First-principles data

formula; space group; theory; remark; compression modulus [GPa]
ordered PbSnSe1.5Te0.5; Cm; MACE-MPA-0 (machine-learned potential); -; 34
CuGeP2; I-42d; GGA-PBEsol; -; 94
Al2PdPtZr2; P-6m2; GGA-PBEsol; -; 148
ordered Zn0.75Cd0.25Se0.25S0.5Te0.25; Cm; PET-OMat-S (machine-learned potential); -; 53
W2VN3; P-62c; r²SCAN; -; 389
ZnCuLa4; P4/mmm; GGA-PBEsol; -; 29
Bi3GaIn2; I-4m2; GGA-PBEsol; -; 38
ScIrRhGa; F-43m; GGA-PBEsol; -; 199
Y2Cl2I3Br; P1; rVV10; -; 11
RuTaK2O6; Fm-3m; SevenNet-0 (machine-learned potential); not the ground state; 175
Sn4AuIn3Cu4; I-42m; GGA-PBEsol; -; 77
gallium niobate; I-4; GGA-PBEsol; doubtful; 58
wurtzite-derived Mg2PN3; -; PET-OMAD-S (machine-learned potential); -; 153
half-Heusler IrHfSb; -; HSE06; -; 176
CsKAsF6; P3m1; r²SCAN; -; 13
Ru3CaB2; P6/mmm; SevenNet-l3i5 (machine-learned potential); -; 220
Nb3HfSi2C6; P3m1; GGA-PBEsol; -; 193
SnCu4Te4; I-42m; PET-OMAD-S (machine-learned potential); -; 53
GeSi11; Pmm2; r²SCAN; -; 95
ThHf2O3I6; Cm; MACE-MPA-0+D3(BJ) (machine-learned potential); -; 36
Rb2AcYSe4; P2/m; GGA-PBEsol; -; 35
BeZnS2; Pmn21; PET-OMAD-S (machine-learned potential); -; 83
Ba2SeF2; I4/mmm; PET-MAD-S 1.6+D3(BJ) (machine-learned potential); -; 47
ordered Cd0.25Zn0.75Se0.75Te0.25; R3m; GGA-PBEsol; -; 57
TaLuS4; C2/c; GGA-PBEsol; -; 85
AuAgY2Te; P-6m2; GGA-PBEsol; -; 73
InRu2Y3; P4/mmm; GGA-PBEsol; -; 92
ordered Ca2Ta0.5Nb0.5N3; C2; HSE06; -; 126
MgZnCdS3; P1; r²SCAN; -; 65
Rh3YLa2C6; C2; SevenNet-l3i5 (machine-learned potential); -; 133
ZnPdZrMg; F-43m; PET-OMat-S (machine-learned potential); -; 103
CuLaCa2Ba; P4/mmm; GGA-PBEsol; -; 24